DFT results

Q: What does HISS give for a C_La center in A-lanthanum oxide (N↑ − N↓ equivalent to 2 μB at q = +3 and 1 μB at q = +2) (remark: the same atoms are lower as another defect)?
A: The configuration-coordinate difference ΔQ between the q = +3 and q = +2 equilibrium geometries is 3.70 amu^½ Å and the maximum atomic displacement between charge states +3 and +2 is 0.28 Å.

Task: estimate the DD-r2SCAN result for a C_i center in monoclinic zirconia (P2_1/c, No. 14) (spin state with total moment 0 μB for defect charge +4 and 1 μB for defect charge +3, metastable form of the defect at charge +4) (remark: one charge is never the lowest (negative U)).
Answer: configuration-coordinate difference ΔQ between the q = +4 and q = +3 equilibrium geometries 2.64 amu^½ Å and maximum atomic displacement between charge states +4 and +3 0.39 Å